First-principles data

Crystal, Case, Method, Remark, Mean distance from Si to 4 O neighbours (for the defect's Si) [Å], Mean distance from Mg to 3 O neighbours (for the defect's Mg) [Å]
wurtzite zinc oxide, "Mg_Zn–Si_Zn complex, q = +2, point group Cs", HSE06 at r2SCAN's lattice, further local modes may be missing, 1.658, 1.944